Calculated properties

A neutral Si vacancy (VSi) in ScInSi$_{2}$O$_{7}$ (C2) (33-atom supercell) was studied in DFT-PBEsol, where its net spin magnetic moment per cell equals 4 μB and its largest atomic spin magnetic moment equals 0.779 μB.

Within PBE+D3, a substitutional Ga impurity at the Ge site (GaGe) in phenacite-type Ge$_{3}$N$_{4}$ (1 in every 12 substituted) (remark: doubtful: it includes the strain energy of another functional's geometry) is found to have a substitution energy E$_{sub}$ of 0.95 eV.

Within DFT-r2SCAN, a substitutional Ga impurity at the Zn site (GaZn) (site 2 of 5) in MgZn$_{5}$O$_{6}$ (P3m1) (1 in every 15 substituted) is found to have a substitution energy E$_{sub}$ of 0.09 eV.

Experiment gives TaN (phase not stated) a work function of 4.3 eV (film, approximate, gate metal). The (11$\bar{2}$0) face of theta-TaN (P$\bar{6}$m2) (8.8 Å slab) was studied in PW91, where its workfunction equals 4.48 eV.

A 2D sheet of GeAs was studied in vdW-DF-cx, where its ionization potential (IP) equals 5.34 eV.

Within PBE+D3(BJ), GeSiN$_{2}$O (Cc) is found to have a calculated lowest direct bandgap of 4.000 eV.

The (11-20) surface of Be2BiI (P3m1) (4.1 Å film) was studied in HSE06+D3(BJ) (remark: doubtful: the cells may differ in a second way, such as a distortion that only some of them made, so their differences needn't come from the stated change), where its electron affinity (EA) equals 2.75 eV.

Within SevenNet-0 (machine-learned potential), Pb$_{4}$Te$_{2}$SSe (Pmmm) is found to have a frequency of the highest optical mode at Γ in the computed cell of 152.7 cm⁻¹.

Within DFT-PBE, the (100) surface of InGa2Sb3 (Imm2) (4.4 Å film) is found to have an electron affinity (EA) of 3.55 eV.

Within DFT-PBE, the (110) face of FeRu (P4/mmm) (9.1 Å slab) (remark: doubtful: it includes the strain energy of another functional's geometry) is found to have a surface formation energy of 3.14 J/m^2.

A 2D sheet of WSTe (R3m) (number of layers: 2) was studied in SevenNet-0+D3(BJ) (machine-learned potential), where its cleaving energy equals 0.68 J/m^2.

Within DFT-PBEsol, the (10$\bar{1}$0) face of YGaPb (P$\bar{6}$2m) (19.9 Å slab) is found to have a surface formation energy of 0.85 J/m^2.

The (110) face of Ta$_{2}$NbIr (Fm$\bar{3}$m) (6.8 Å slab) was studied in DFT-r2SCAN, where its calculated electronic band gap equals 0.00 eV.

Within DFT-r2SCAN, the (11$\bar{2}$0) face of CuInO$_{2}$ (P3m1) (5.2 Å slab) is found to have a surface formation energy of 0.81 J/m^2.

Mg$_{2}$CdZnS$_{3}$O (Pm) was studied in DFT-PBEsol, where its average volume per atom equals 19.5 A^3/atom.

LiO$_{4}$I (I4$_{1}$/a) was studied in MACE-MPA-0+D3(BJ) (machine-learned potential) (remark: doubtful: it relaxed to a cell whose proportions differ from the given one's by over 8%), where its bulk modulus equals 27 GPa.

A substitutional As impurity at the Sn site (AsSn) in rock salt SnSb (Fm$\bar{3}$m) (1 in every 16 substituted) was studied in DFT-r2SCAN, where its lattice parameter a equals 6.135 Å, its mean distance between the dopant and its 6 nearest neighbours equals 3.009 Å and its lattice volume change on a per-atom basis equals -0.153 %.

The (110) face of HfCo$_{2}$Si (P4/mmm) (3.9 Å slab) was studied in DFT-PBE (remark: doubtful: it includes the strain energy of another functional's geometry), where its surface formation energy equals 1.58 J/m^2.

A sheet of In5GaSe6 was studied in AM05 (remark: doubtful), where its ionization potential (IP) equals 5.75 eV.

Within HSEsol, the (11$\bar{2}$0) face of In$_{3}$PAsSb (P3m1) (6.6 Å slab) is found to have an ionization potential (IP) of 5.37 eV.

SrPbSiGeO$_{6}$ (Pmmm) was studied in DFT-PBEsol, where its crystal density equals 7.688 g/cm³, its mean distance to the closest neighbouring atom equals 2.005 Å, its lattice parameter a equals 3.775 Å, its cell length b equals 5.298 Å, its unit-cell parameter c equals 5.309 Å and its average distance from Ge to its 6 nearest neighbors equals 1.916 Å.

The (11$\bar{2}$0) face of Ca$_{2}$SbCl (P3m1) (6.9 Å slab) was studied in HSE06@PBE, where its ionization potential (IP) equals 4.19 eV.

Within SevenNet-0+D3(BJ) (machine-learned potential), BaSrTi$_{2}$O$_{6}$ (Amm2) is found to have an average volume per atom of 12.6 A^3/atom.

Within HSE06@PBE, a neutral O vacancy (VO) in ZnAl$_{2}$O$_{4}$ spinel (Fd$\bar{3}$m) (28-atom supercell) is found to have a calculated largest eigenvalue gap in the neighborhood of the Fermi level of 3.579 eV and a calculated highest occupied to lowest unoccupied eigenvalue gap of 3.579 eV.